DFT results

Calculations on Rb2KGdCl6 in Fm-3m with r²SCAN+rVV10 yield a valence band edge splitting ΔE_v between spin channels of 0.00 eV and an absolute difference between majority- and minority-spin CBM energies of 0.81 eV.

Calculations on CdFe2PaO6 in P1 with r²SCAN+U yield a valence band edge splitting ΔE_v between spin channels of 0.92 eV and an absolute difference between majority- and minority-spin CBM energies of 0.46 eV.

With r²SCAN+U, we obtain for SrZn2MnF8 in I-4 a valence band edge splitting ΔE_v between spin channels of 1.21 eV and an absolute difference between majority- and minority-spin CBM energies of 0.30 eV.

With r2SCAN, we obtain for Tm6ReO12 in R-3 a valence band edge splitting ΔE_v between spin channels of 1.82 eV and an absolute difference between majority- and minority-spin CBM energies of 0.33 eV.

With r2SCAN, we obtain for LaCeS2F2 in P4mm a valence band edge splitting ΔE_v between spin channels of 1.46 eV and an absolute difference between majority- and minority-spin CBM energies of 0.11 eV.

Calculations on Na4LaNp3Se8 in R-3m with r²SCAN+rVV10 yield a valence band edge splitting ΔE_v between spin channels of 1.66 eV and an absolute difference between majority- and minority-spin CBM energies of 0.44 eV.

Calculations on BaPuO3 in Pnma with r²SCAN+U yield a valence band edge splitting ΔE_v between spin channels of 1.48 eV and an absolute difference between majority- and minority-spin CBM energies of 1.14 eV.

With r²SCAN+rVV10, we obtain for C8H16HgMnN12S8 in I-4 a valence band edge splitting ΔE_v between spin channels of 0.45 eV and an absolute difference between majority- and minority-spin CBM energies of 0.01 eV.

Calculations on MgMnTi(PO4)3 in Cc with r²SCAN+U yield a valence band edge splitting ΔE_v between spin channels of 0.97 eV and an absolute difference between majority- and minority-spin CBM energies of 1.02 eV.

Calculations on RbEuCl3 in Pnma with r²SCAN+rVV10 yield a valence band edge splitting ΔE_v between spin channels of 4.73 eV and an absolute difference between majority- and minority-spin CBM energies of 0.18 eV.

Calculations on Ca2VO4 in Pbam with r²SCAN+U yield a valence band edge splitting ΔE_v between spin channels of 1.15 eV and an absolute difference between majority- and minority-spin CBM energies of 0.67 eV.

With r²SCAN+U, we obtain for bonattite (CuSO4·3H2O) a valence band edge splitting ΔE_v between spin channels of 0.17 eV and an absolute difference between majority- and minority-spin CBM energies of 3.02 eV.

With r²SCAN+U, we obtain for Rb3UI2Cl6 in C2/m a valence band edge splitting ΔE_v between spin channels of 0.00 eV and an absolute difference between majority- and minority-spin CBM energies of 0.50 eV.

With r²SCAN+U, we obtain for Co2MnV3(PO4)6 in P1 a valence band edge splitting ΔE_v between spin channels of 1.66 eV and an absolute difference between majority- and minority-spin CBM energies of 0.95 eV.

With r²SCAN+U, we obtain for CaFePoO6 in P-31c a valence band edge splitting ΔE_v between spin channels of 0.64 eV and an absolute difference between majority- and minority-spin CBM energies of 0.33 eV.

With r²SCAN+U+rVV10, we obtain for Mn5Ge3Br16 in Cm a valence band edge splitting ΔE_v between spin channels of 0.03 eV and an absolute difference between majority- and minority-spin CBM energies of 0.02 eV.

With r²SCAN+U, we obtain for NaIn2VF6 in R-3m a valence band edge splitting ΔE_v between spin channels of 0.78 eV and an absolute difference between majority- and minority-spin CBM energies of 1.06 eV.

With r²SCAN+rVV10, we obtain for GaNb4Te6Se2 in Imm2 a valence band edge splitting ΔE_v between spin channels of 0.19 eV and an absolute difference between majority- and minority-spin CBM energies of 0.10 eV.

With r²SCAN+U, we obtain for NaTl2WF6 in C2/m a valence band edge splitting ΔE_v between spin channels of 2.57 eV and an absolute difference between majority- and minority-spin CBM energies of 0.15 eV.

Calculations on Mn3NpO6F2 in C2/m with r²SCAN+U yield a valence band edge splitting ΔE_v between spin channels of 1.69 eV and an absolute difference between majority- and minority-spin CBM energies of 0.60 eV.

With r²SCAN+U, we obtain for MgCr2Sb2(PO4)4 in P-1 a valence band edge splitting ΔE_v between spin channels of 1.47 eV and an absolute difference between majority- and minority-spin CBM energies of 0.09 eV.

Calculations on double perovskite Ba2CoReO6 with r²SCAN+U yield a valence band edge splitting ΔE_v between spin channels of 2.01 eV and an absolute difference between majority- and minority-spin CBM energies of 0.26 eV.

With r2SCAN, we obtain for GaGeV8S16 in P-4m2 a valence band edge splitting ΔE_v between spin channels of 0.13 eV and an absolute difference between majority- and minority-spin CBM energies of 0.10 eV.

Calculations on MnNbVO6 in Pca2_1 with r²SCAN+U yield a valence band edge splitting ΔE_v between spin channels of 1.34 eV and an absolute difference between majority- and minority-spin CBM energies of 0.34 eV.

Calculations on La3NpO7 in P-1 with r²SCAN+U yield a valence band edge splitting ΔE_v between spin channels of 1.20 eV and an absolute difference between majority- and minority-spin CBM energies of 0.56 eV.

With r2SCAN, we obtain for RbNiPuS3 in Cmcm a valence band edge splitting ΔE_v between spin channels of 0.48 eV and an absolute difference between majority- and minority-spin CBM energies of 1.36 eV.

Calculations on CsLiOsCl6 in P312 with r²SCAN+rVV10 yield a valence band edge splitting ΔE_v between spin channels of 0.51 eV and an absolute difference between majority- and minority-spin CBM energies of 1.93 eV.

Calculations on Na2CeYF8 in I-4m2 with r²SCAN+U yield a valence band edge splitting ΔE_v between spin channels of 4.37 eV and an absolute difference between majority- and minority-spin CBM energies of 0.87 eV.

With r²SCAN+U, we obtain for Fr2NiMnF6 in R3m a valence band edge splitting ΔE_v between spin channels of 0.35 eV and an absolute difference between majority- and minority-spin CBM energies of 0.61 eV.

With r²SCAN+U, we obtain for KCeCr2O8 in P-3m1 a valence band edge splitting ΔE_v between spin channels of 2.79 eV and an absolute difference between majority- and minority-spin CBM energies of 0.03 eV.

Calculations on CsPuGeSe3 in P2_1/m with r²SCAN+rVV10 yield a valence band edge splitting ΔE_v between spin channels of 0.71 eV and an absolute difference between majority- and minority-spin CBM energies of 0.02 eV.

With r²SCAN+U, we obtain for MnP4O12 in P2_1 a valence band edge splitting ΔE_v between spin channels of 0.07 eV and an absolute difference between majority- and minority-spin CBM energies of 0.94 eV.